Simulation summary

ordered Cd0.5Zn0.5O in P3m1, #156, ε = +1% along [1-100], all other strain components zero by DFT (PBEsol) -> elastic strain energy 0.490 meV per atom, axial stress under uniaxial loading (tensile positive) 1.401 GPa
La2Au6Al in P-3m1, #164, uniaxially strained by +1.6% along [0001] by DFT (PBEsol) (remark: doubtful) -> elastic strain energy 1.080 meV per atom
Mo2VReS8 in Imm2, #44, -2.4% (010) biaxial strain by PET-OMat-S+D3(BJ) (machine-learned potential) -> elastic strain energy 15.70 meV per atom, half-trace of the in-plane stress tensor (compression negative) -6.205 GPa
Co2Pd2Cu3 in Imm2, +2% uniaxial strain along [100], other dimensions held by EAM (force field) -> elastic strain energy 3.218 meV per atom, axial stress under uniaxial loading (tensile positive) 3.969 GPa